Calculated properties

r²SCAN gives orthorhombic CaSSe4 [Cmcm, no. 63] a theoretical density of 3.506 g/cm^3, a mean nearest-neighbour (NN) spacing of 2.353 angstrom, an a-axis length of 8.748 angstrom, a lattice constant b of 8.370 angstrom, a c-axis length of 10.04 angstrom and a mean first-shell distance ⟨R⟩ for the Se site of 2.251 angstrom.
r²SCAN gives tetragonal GeSiC2 [P-4m2, no. 115] a formation enthalpy of -0.02 eV per atom.
HSE06+D3(BJ)-ATM predicts that trigonal TaInN2 [P3m1, no. 156] has a calculated minimum direct energy gap of 0.442 eV.
GGA-PBE gives B2 ScCu [Pm-3m, no. 221] a bulk modulus of 88 GPa.